Simulation summary

Compound; Symmetry; Case; Theory; Migration barrier for interstitial Ag, by a learned potential [eV]
Ba4PtO6; #167; ion: Ag, by: interstitial; the learned potential PET-MAD (on structures that it relaxed and DFT didn't); 0.28